Simulation summary

PBEsol run on YCd4 (P21/m), on the lattice of YGa4 (remark: doubtful: a label or description may not fit the structure that was computed) finished: average distance from the Cd site to its first coordination shell = 2.922 Å